formula & symmetry & system & theory & result \\
\hline
hexagonal close-packed Zr & - & biaxially strained by +2% in the (0001) plane & EAM (force field) & strain energy E$_s$ 9.047 meV per atom; average in-plane stress (tensile positive) 3.131 GPa \\
InB$_3$N$_4$ & P$\bar{4}$3m, No. 215 & biaxially strained by -0.75% in the (001) plane & MACE-MPA-0 (machine-learned potential) & strain energy E$_s$ 1.119 meV per atom; average in-plane stress (tensile positive) -2.919 GPa \\
3C-SiC & F-43m & +1.2% uniaxial strain along [110] & PET-MAD-S 1.6 (machine-learned potential) & strain energy E$_s$ 1.843 meV per atom; uniaxial stress σ (positive in tension) 4.829 GPa \\
anti-La2O3-type Mg$_3$Sb$_2$ & - & biaxially strained by +3% in the (0001) plane & PBE & strain energy E$_s$ 13.17 meV per atom; average in-plane stress (tensile positive) 2.471 GPa \\
CaCN$_2$ & R$\bar{3}$m, No. 166 & biaxially strained by -0.8% in the (0001) plane & PET-OMAD-S (machine-learned potential) & strain energy E$_s$ 0.610 meV per atom; average in-plane stress (tensile positive) -0.873 GPa \\
hexagonal close-packed Lu & - & uniaxially strained by -1% along [0001] & PET-OMAD-S (machine-learned potential) & strain energy E$_s$ 0.761 meV per atom; uniaxial stress σ (positive in tension) -0.901 GPa \\
rock-salt NbC & Fm-3m & -0.75% uniaxial strain along [001] & SevenNet-0 (machine-learned potential) & strain energy E$_s$ 1.064 meV per atom; uniaxial stress σ (positive in tension) -4.059 GPa \\
ordered Ge$_{0.5}$Si$_{0.5}$C & P$\bar{4}$m2, No. 115 & biaxially strained by +2% in the (100) plane & PET-OMat-S+D3(BJ) (machine-learned potential) & strain energy E$_s$ 13.00 meV per atom; average in-plane stress (tensile positive) 9.124 GPa \\
cubic perovskite LiBaF$_3$ & - & uniaxially strained by +3% along [001], zero transverse strain & LDA & strain energy E$_s$ 5.416 meV per atom; uniaxial stress σ (positive in tension) 4.643 GPa \\
GaAl$_2$P$_2$As & P3m1, No. 156 & +3% equibiaxial strain in (0001), other strain components zero & GFN1-xTB (tight binding) & strain energy E$_s$ 17.98 meV per atom; average in-plane stress (tensile positive) 4.171 GPa \\
Sn2GeSi & P-4m2 & +3.6% biaxial strain in the (001) plane, other dimensions held & SevenNet-l3i5 (machine-learned potential) & strain energy E$_s$ 24.94 meV per atom; average in-plane stress (tensile positive) 3.619 GPa \\
1T-LiTiS$_2$ & - & biaxially strained by +1.6% in the (11$\bar{2}$0) plane & PET-MAD-S 1.6 (machine-learned potential) & strain energy E$_s$ 3.667 meV per atom; average in-plane stress (tensile positive) 2.283 GPa \\